rev-vdW-DF2 run on scission of a ring bond in cyclo[CCCH₂CHCCCHCH]*, yielding CCH₂CHCCCHCHC*, on Ir(100) finished: dTS(C–C) of the breaking bond = 2.02 angstrom, magnitude of the imaginary frequency at the transition state in the rigid-slab approximation = 498 cm-1, q_Bader(ads) at the TS = -0.77 e, zero-point energy contribution to the forward activation barrier = -0.10 eV